At the r²SCAN on r²SCAN+rVV10 geometries level, a surface Ru atom (bonded to H, O and 9 Ru; 1.1 Å below the adsorbate-free surface's top heavy atom; one of 2 alike) beside reacted BH3 (split into BH2 (on O and Ru) and H (on Ru)) on Ru(0001)-(2×2) with 0.25 ML of O in hcp sites (surface coverage 0.99 nm⁻²) (remark: other products may be lower) shows a Bader charge of Ru (ground state) of 0.31 e, a Bader charge of Ru (with the core hole, counting its charge) of -0.02 e and a range of the initial-state Ru 3d5/2 shifts over the like atoms (highest less lowest) of 0.05 eV.